the study of a defect (r2SCAN, against HSE06's band edges) predicts that a vacant oxygen site in BaAl2O7B2 (space group R32, no. 155) has an O vacancy formation energy under O-poor conditions with the Fermi level at mid-gap of 1.49 eV.
the study of a defect (r2SCAN, against HSE06's band edges) gives O vacancy in Zn3BeO4 (space group I-42m) an O vacancy formation energy under O-poor conditions with the Fermi level at mid-gap of 0.68 eV.